First-principles data

crystal	case	theory	remark	avg. bond length (stretching bonds) [Å]
α-cristobalite SiO2(101) with a single-silanol density of 4.9 nm⁻²	band of the antisymmetric N-C stretch of CH3 bonded to N (mixed with the rock of CH3 bonded to N; one mode per cell) at the reacting site after the step O-Hf(C5H5)(NMe2)2* → O-HfH(C5H5)(NMe2)* + MeN=CH2 (earlier: HfCp(NMe2)3 binds at O-H and loses NMe2 as HNMe2), computational cell 1.6 nm² in area	GGA-PBEsol	the product may have lower forms	1.446